crystal; case; functional; remark; energy change from the stoichiometric interface (relative to N2 and O2 at 0 K, uncorrected) [eV per N replaced]
a shorted capacitor of wurtzite Al0.67Sc0.33N (0001) between Al(111) electrodes; 8 cation planes thick, ordered alloy with zigzag chains of the rarer cation, fcc Al strained to fit the film, abrupt single-domain model, with 1/3 N removed and 1/3 O added for each outermost cation at its top interface, polarized away from the top interface; LDA on r2SCAN+rVV10 geometries; "not checked against measurements; an electrode reconstructed in the reference capacitor; includes any change in the interface's reconstruction"; -2.93